At the r²SCAN on r²SCAN+rVV10 geometries level, a surface Hf atom (bonded to 5 O, and to O of the adsorbate; 1.6 Å below the adsorbate-free surface's top heavy atom) beside intact adsorbed CF3COOH on OH-terminated m-HfO2(-111) (terminal OH: 2.3 nm⁻², bridging OH: 2.3 nm⁻²) (adsorbate coverage of 0.76 per nm²) (remark: at best metastable, as a reacted form is lower; a bond of the surface opens) shows a ground-state QTAIM charge of Hf of 2.67 e and a final-state Bader charge of Hf, including the core-hole charge of 2.83 e. According to r²SCAN on r²SCAN+rVV10 geometries, a Hf atom (bonded to 3 N and 5 C, and to O of the surface) of intact adsorbed HfCp(NMe2)3 on dehydrated a-SiO2 (strained, exposed Si sites, 1.4 free OH nm⁻²) (adsorbate coverage of 0.69 per nm²) (remark: one small patch, and a learned potential made the glass; the surface is metastable, as it has a lower form; partly dissociated, with a bond stretched by over 18%) has a ground-state QTAIM charge of Hf of 2.32 e, a final-state Bader charge of Hf, including the core-hole charge of 2.27 e and a core-hole-induced increase in the adsorbate's Bader electron count (overestimates CT) of 0.22.